orthorhombic MgCuAg14 [Amm2]
functional: r2SCAN
mean Bader charge (Mg): 1.56 e
mean Bader charge (Cu): -0.11 e
mean Bader charge (Ag): -0.10 e

hexagonal Sc5ZnSn3 [P63/mcm]
functional: r2SCAN
interband ε2 (3 eV): 10
interband ε2 (5 eV): 11

monoclinic RbAgCuBr6 [Cm]
functional: r2SCAN+rVV10
electron density of states mass: 3.1 m_e
effective density of conduction states at 300 K: 1.4e+20 per cm³
distance to the next conduction band of its spin: 0.13 eV
hole mass: 0.54 m_e
hole density of states mass: 3.8 m_e
effective density of valence states at 300 K: 1.9e+20 per cm³

Ba2YBiO6 [C2/m]
functional: r2SCAN
electron mass (along b): 0.52 m_e
electron mass (at 5° from c): 0.53 m_e
electron mass (at 5° from the normal to the bc plane): 0.55 m_e

trigonal BaMgNiF6 [P-31c]
functional: r2SCAN+U
bulk over shear modulus: 2.71
longitudinal sound speed: 5.03 km/s
transverse sound speed: 2.50 km/s
mean sound speed: 2.81 km/s
Debye temperature: 338 K
minimum lattice thermal conductivity: 0.91 W/(m K)

monoclinic Sr2NiTeO6 [P21/c]
functional: r2SCAN+U
sizes of spin moments (with spin-orbit coupling, Ni): 1.71 μB

tetragonal V2Pt3Zn [P4/mmm]
functional: r2SCAN
magnetic moment: 0.00 μB/atom

ErVO4 [I41/amd]
functional: r2SCAN shifted to the HSE06 gap
refractive index at 589 nm (across c): 2.03
refractive index at 589 nm (along c): 2.21

tetragonal Co2MnGe [P4/mmm]
functional: r2SCAN
reflectance (450 nm): 54 %
reflectance (550 nm): 48 %
reflectance (633 nm): 48 %
reflectance (650 nm): 49 %

tetragonal PuOTe [P4/nmm]
functional: HSE06
theoretical band gap: 0.00 eV

tetragonal ScAl2Ge [P4/mmm]
functional: r2SCAN
formation energy: -0.40 eV/atom

orthorhombic Sc6Ru5Sb [Immm], 99Ru Mössbauer spectroscopy
functional: r2SCAN
mean isomer shift against Ru metal: -0.15 mm/s